Task: estimate the r²SCAN result for NbNiPd2 (space group Pmmn, no. 59).
Answer: modulus of elasticity in shear 71.9 GPa, E 194 GPa, Poisson's coefficient ν 0.35, density 10.6 g/cm^3, bulk modulus of elasticity 215 GPa and universal anisotropy index A^U 0.62

Q: What does r²SCAN give for ScMnSi2 (space group Pbam)?
A: The density of electronic states at εF is 0.29 per eV per atom.

Task: estimate the r²SCAN result for Pd6CuIn (space group P4/mmm, no. 123).
Answer: calculated band gap Eg 0.0 eV

Task: estimate the r2SCAN+rVV10 result for Ba2MgS2Cl2 (space group I4/mmm).
Answer: minimum magnesium–sulfur bond distance d_min 2.46 angstrom, minimum magnesium–chlorine bond distance d_min 2.82 angstrom and minimum barium–chlorine bond distance d_min 3.13 angstrom

Q: What does r2SCAN+rVV10 give for C9H14N4O4 (space group P21, no. 4)?
A: The average Bader volume of C is 6.9 Å3, the average Bader volume of H is 4.9 Å3, the average Bader volume of O is 15.7 Å3 and the average Bader volume of N is 14.1 Å3.

Q: What does r²SCAN give for ordered ScMg0.75Zn0.25 (space group P4/mmm, no. 123)?
A: The minimum scandium–zinc bond distance d_min is 2.91 angstrom and the minimum scandium–magnesium bond distance d_min is 3.10 angstrom.

Q: What does r2SCAN+rVV10 give for VPS4 (space group P-1, no. 2)?
A: The largest sphere-integrated spin magnetic moment is 1.80 Bohr magnetons.

Task: estimate the r²SCAN result for Sc2S3 (space group R-3, no. 148).
Answer: calculated band gap Eg 1.8 eV
Measurements on Sc2S3 (Fddd) find a band gap of 2.8 eV.

Task: estimate the r²SCAN result for Sc6P2Te3Se (space group C2/m).
Answer: DOS at the Fermi level (SOC included) 0.40 per eV per atom

Q: What does r²SCAN give for CaHf2Ni9 (space group R-3m, no. 166)?
A: The average Bader volume of Ca is 11.8 Å3, the average Bader volume of Hf is 13.7 Å3 and the average Bader volume of Ni is 13.3 Å3.

Q: What does r2SCAN+rVV10 give for ScInO2Cl2 (space group Pmm2, no. 25)?
A: The electron effective mass along [100] is 0.45 m_e, the electron m* (∥ b) is 0.52 m_e and the effective electron mass in the c direction is 0.78 m_e.

Task: estimate the HSE result for Sr2GaGeAs (space group P21/m).
Answer: calculated lowest direct bandgap 0.75 eV, calculated SOC-corrected band gap 0.28 eV and calculated smallest direct gap including spin–orbit coupling (SOC) 0.75 eV

Q: What does r2SCAN+rVV10 give for Y8PTe4S3 (space group R-3m, no. 166)?
A: The reflectance at a wavelength of 450 nm is 24 %, the reflectance at a wavelength of 550 nm is 37 %, the reflectance at a wavelength of 633 nm is 42 % and the reflectance at a wavelength of 650 nm is 41 %.

Task: estimate the r2SCAN+rVV10 result for Ag2MgGeSe4 (space group I-4, no. 82).
Answer: pressure derivative of the band gap 38.8 meV/GPa, calculated volumetric deformation potential of the energy gap -2.11 eV, calculated direct-gap volume deformation potential aV -2.11 eV and bulk modulus of elasticity 54.4 GPa

Q: What does r²SCAN give for CaLaPt5Ge2 (space group P4/mmm, no. 123)?
A: The cell volume per atom is 19 Å³/atom.

Q: What does r²SCAN give for K3Tl3ZnF8 (space group R-3m, no. 166)?
A: The electron band mass is 1.20 m_e.